Calculated properties

formula  space group  method  remark  total magnetic moment per atom [μB/atom]
ZrGeTe4  Cmc21  r²SCAN+D4  -  0.00
Hf3TiC4  Cmmm  r2SCAN meta-GGA  -  0.00
WZ indium phosphide  -  r²SCAN+rVV10  -  0.00
Ba3Al5  P63/mmc  r2SCAN meta-GGA  -  0.00
Ca2BiO2(AsO4)  Cmc21  r²SCAN+rVV10  -  0.00
ScHf  P-6m2  r2SCAN meta-GGA  the magnetic order is undecided  0.11
wurtzite indium arsenide  -  r²SCAN+rVV10  -  0.00
V6SnSi  Pm-3  DFT (PBEsol)  -  0.00
Hf2MnSi2  P4/mbm  r2SCAN meta-GGA  -  0.52
Sc2Fe  I4/mmm  r2SCAN meta-GGA  the magnetic order is undecided  0.00
TiTa2C3  P-3m1  r2SCAN meta-GGA  -  0.00
beta-cobalt orthosilicate  -  r²SCAN+U  -  0.00
AgIn2Te3I  Cm  r²SCAN+rVV10  -  0.00
La3RuIn  P63/mmc  r2SCAN meta-GGA  -  0.00
Rb2Sr(CO3)2  R-3m  r2SCAN meta-GGA  -  0.00
CuV5O12  C2  HSE06 hybrid DFT  the magnetic order is undecided  0.00
Sc2SnSb  R-3m  optB86b-vdW  -  0.00
ZnNi4O8  R-3m  r²SCAN+U  -  0.00
Sc3TaN4  Pm-3m  r2SCAN meta-GGA  -  0.00
Cu2HgSiSeS3  Cm  r2SCAN meta-GGA  -  0.00
CuGePSe  R3m  r2SCAN meta-GGA  -  0.00
Fe2TcAl  Fm-3m  r2SCAN meta-GGA  -  0.00
monocalcium aluminate (CaAl2O4)  C2221  r2SCAN meta-GGA  -  0.00
Hf3V2Ge3  P63/mcm  r2SCAN meta-GGA  -  0.00
Sc3OsCu2  P-3m1  r2SCAN meta-GGA  -  0.00
Bi3InS6  R3m  rev-vdW-DF2  -  0.00
V2B  I4/mcm  r2SCAN meta-GGA  -  0.00
BaHf(BO3)2  R-3c  r2SCAN meta-GGA  -  0.00
Li2Fe(CO3)2  P21/c  r2SCAN meta-GGA  -  0.00
BaAlBO4  Cm  r²SCAN+rVV10  -  0.00
Ge3TeSe2  P3m1  rev-vdW-DF2  -  0.00
OsPS  P21/c  r²SCAN+rVV10  -  0.00